Calculations on ScV2MoC3H (No. 160) (spin-orbit: if heavy) with anisotropic Eliashberg theory in r2SCAN yield an anisotropic Eliashberg Tc with the r2SCAN functional (incl. SOC correction, if any) of 19.9 K.
Calculations on TiNbCu (No. 129) (spin-orbit: if heavy) with anisotropic Eliashberg theory in r2SCAN yield an anisotropic Eliashberg Tc with the r2SCAN functional (incl. SOC correction, if any) of 4.8 K.
Calculations on CoBe4 (No. 87) (spin-orbit: if heavy) with anisotropic Eliashberg theory in r2SCAN yield an anisotropic Eliashberg Tc with the r2SCAN functional (incl. SOC correction, if any) of 1.9 K.
Calculations on Y3AlO (No. 221) (spin-orbit: if heavy) with anisotropic Eliashberg theory in r2SCAN yield an anisotropic Eliashberg Tc with the r2SCAN functional (incl. SOC correction, if any) of 1.0 K.
With anisotropic Eliashberg theory in r2SCAN, we obtain for Y6Al2BC (No. 225) (spin-orbit: if heavy) an anisotropic Eliashberg Tc with the r2SCAN functional (incl. SOC correction, if any) of 2.2 K.
Calculations on Ti5C4O (I4/m) (spin-orbit: if heavy) with anisotropic Eliashberg theory in r2SCAN yield an anisotropic Eliashberg Tc with the r2SCAN functional (incl. SOC correction, if any) of 0.3 K.
With anisotropic Eliashberg theory in r2SCAN, we obtain for Al3B8 (No. 69) (spin-orbit: if heavy) an anisotropic Eliashberg Tc with the r2SCAN functional (incl. SOC correction, if any) of 4.6 K.
Calculations on Y2NiBe2Si (No. 25) (spin-orbit: if heavy) with anisotropic Eliashberg theory in r2SCAN yield an anisotropic Eliashberg Tc with the r2SCAN functional (incl. SOC correction, if any) of 0.9 K.
With anisotropic Eliashberg theory in r2SCAN, we obtain for Y3InN2 (No. 194) an anisotropic Eliashberg Tc with the r2SCAN functional (incl. SOC correction, if any) of 3.9 K.
With anisotropic Eliashberg theory in r2SCAN, we obtain for ScZr2 (No. 194) (spin-orbit: if heavy) an anisotropic Eliashberg Tc with the r2SCAN functional (incl. SOC correction, if any) of 9.9 K.
Calculations on MgAl3 (No. 156) (spin-orbit: if heavy) with anisotropic Eliashberg theory in r2SCAN yield an anisotropic Eliashberg Tc with the r2SCAN functional (incl. SOC correction, if any) of 1.7 K.
With anisotropic Eliashberg theory in r2SCAN, we obtain for Pd2B (Pnnm) (spin-orbit: if heavy) an anisotropic Eliashberg Tc with the r2SCAN functional (incl. SOC correction, if any) of 0.0 K.
Calculations on AgO (No. 131) (spin-orbit: if heavy) with anisotropic Eliashberg theory in r2SCAN yield an anisotropic Eliashberg Tc with the r2SCAN functional (incl. SOC correction, if any) of 12.4 K.
Calculations on ZrNbC (No. 129) (spin-orbit: if heavy) with anisotropic Eliashberg theory in r2SCAN yield an anisotropic Eliashberg Tc with the r2SCAN functional (incl. SOC correction, if any) of 11.1 K.
Calculations on Ti4NbC3N2 (No. 71) with anisotropic Eliashberg theory in r2SCAN yield an anisotropic Eliashberg Tc with the r2SCAN functional (incl. SOC correction, if any) of 7.1 K.
Calculations on Ba2AgO4 (No. 139) (spin-orbit: if heavy) with anisotropic Eliashberg theory in r2SCAN yield an anisotropic Eliashberg Tc with the r2SCAN functional (incl. SOC correction, if any) of 0.0 K.
With anisotropic Eliashberg theory in r2SCAN, we obtain for CuBe (No. 166) (spin-orbit: if heavy) an anisotropic Eliashberg Tc with the r2SCAN functional (incl. SOC correction, if any) of 0.5 K.
Calculations on TiV2C3 (No. 71) (spin-orbit: if heavy) with anisotropic Eliashberg theory in r2SCAN yield an anisotropic Eliashberg Tc with the r2SCAN functional (incl. SOC correction, if any) of 10.0 K.
With anisotropic Eliashberg theory in r2SCAN, we obtain for Ti3NbN4 (P-3m1) an anisotropic Eliashberg Tc with the r2SCAN functional (incl. SOC correction, if any) of 3.8 K.
With anisotropic Eliashberg theory in r2SCAN, we obtain for V4Mo2C5 (No. 12) (spin-orbit: if heavy) an anisotropic Eliashberg Tc with the r2SCAN functional (incl. SOC correction, if any) of 2.3 K.
Calculations on Mg2ZrN2 (No. 164) with anisotropic Eliashberg theory in r2SCAN yield an anisotropic Eliashberg Tc with the r2SCAN functional (incl. SOC correction, if any) of 0.3 K.
Calculations on Li2NiCuH6 (No. 225) (spin-orbit: if heavy) with anisotropic Eliashberg theory in r2SCAN yield an anisotropic Eliashberg Tc with the r2SCAN functional (incl. SOC correction, if any) of 6.1 K.
Calculations on Be2Al (No. 227) (spin-orbit: if heavy) with anisotropic Eliashberg theory in r2SCAN yield an anisotropic Eliashberg Tc with the r2SCAN functional (incl. SOC correction, if any) of 7.2 K.
With anisotropic Eliashberg theory in r2SCAN, we obtain for La3CuN3 (P4/mmm) an anisotropic Eliashberg Tc with the r2SCAN functional (incl. SOC correction, if any) of 0.0 K.
Calculations on V2Mo (P-3m1) (spin-orbit: if heavy) with anisotropic Eliashberg theory in r2SCAN yield an anisotropic Eliashberg Tc with the r2SCAN functional (incl. SOC correction, if any) of 3.3 K.
Calculations on PdBe2 (No. 166) (spin-orbit: if heavy) with anisotropic Eliashberg theory in r2SCAN yield an anisotropic Eliashberg Tc with the r2SCAN functional (incl. SOC correction, if any) of 0.5 K.
With anisotropic Eliashberg theory in r2SCAN, we obtain for ZrNb3In2C2 (No. 156) an anisotropic Eliashberg Tc with the r2SCAN functional (incl. SOC correction, if any) of 0.0 K.
Calculations on TiMo2C2 (No. 63) with anisotropic Eliashberg theory in r2SCAN yield an anisotropic Eliashberg Tc with the r2SCAN functional (incl. SOC correction, if any) of 18.9 K.
With anisotropic Eliashberg theory in r2SCAN, we obtain for V5MoGe2 (No. 115) (spin-orbit: if heavy) an anisotropic Eliashberg Tc with the r2SCAN functional (incl. SOC correction, if any) of 19.3 K.
Calculations on Mo2B (Cmcm) (spin-orbit: if heavy) with anisotropic Eliashberg theory in r2SCAN yield an anisotropic Eliashberg Tc with the r2SCAN functional (incl. SOC correction, if any) of 0.5 K.
Calculations on Sc4GeS3 (No. 139) with anisotropic Eliashberg theory in r2SCAN yield an anisotropic Eliashberg Tc with the r2SCAN functional (incl. SOC correction, if any) of 0.2 K.
With anisotropic Eliashberg theory in r2SCAN, we obtain for Mo2TcC (No. 166) (spin-orbit: if heavy) an anisotropic Eliashberg Tc with the r2SCAN functional (incl. SOC correction, if any) of 16.0 K.